Computed values

NbWB in Cmcm was studied in DFT-r2SCAN, where its E_f equals -0.55 eV/atom.
Ti2ZnGe3 in Amm2 was studied in DFT-r2SCAN, where its reflectance at a wavelength of 450 nm equals 50 %, its reflectance at a wavelength of 550 nm equals 53 %, its reflectance at a wavelength of 633 nm equals 53 % and its reflectance at a wavelength of 650 nm equals 53 %.